Simulation summary

[M11] SiF4 (silicon tetrafluoride) in I-43m, under 2 GPa: computed min. direct gap = 16.92 eV
[PET-OMat-S (machine-learned potential)] CuMoO4 (copper molybdate) in C2/c: lowest zone-center optical phonon frequency (negative if imaginary) = 116.0 1/cm
[DFT-PBEsol] Co5CuAl4 in P4/mmm, under 5 GPa: magnetic moment per atom = 0.06 μ_B/atom
[DFT (LDA)] Ta5Si3 in I4/mcm, on the lattice of Pu5Si3: density of states within about 0.4 eV of the Fermi energy = 0.664 states/eV per atom
[DFT-HSE06] CaZrNb2O8 in I-4m2, shear strain of +3% between the [110] and [001] directions: computed min. direct gap = 4.840 eV, median of the energy distribution of optical transitions = 9.728 eV, total energy per atom referenced to zero strain = 0.624 meV per atom, τ = 0.654 GPa
[DFT-PBEsol] ordered Ga0.2Al0.8P0.8As0.2 in R3m: hole effective mass (harmonic mean over directions) = 0.329 m₀
[DFT-PBEsol] ZnIn2Se4 (zinc indium selenide), nanosheet, fixed ZnIn2S4 cell: avg. NN distance rNN = 2.520 Å, thickness excluding van der Waals radii = 10.39 Å, mean first-shell distance ⟨R⟩ for the Se site = 2.544 Å
[r²SCAN+rVV10] PdInF6 in C2/m: V/N = 13.4 Å³/atom
[DFT (LDA)] C10H11NTe in P-1, under 2 GPa: hole effective mass (harmonic mean over directions) = 2.141 m₀
[N12] C7H8O in P2_1: electron effective mass = 1.88 m₀
[DFT-HSE06] CoPtNi2Ag4 in I4mm (remark: doubtful): elastic tensor component C44 = 53.38 GPa, VRH Poisson's ratio = 0.346, aggregate compressional wave velocity VP = 3.940 km s⁻¹, polycrystalline shear wave velocity = 1.913 km s⁻¹, Debye temperature derived from elastic moduli = 257.1 K
[BEEF-vdW] HfTiPtS6 in Cm, fixed HfZrPtS6 cell: computed min. direct gap = 0.816 eV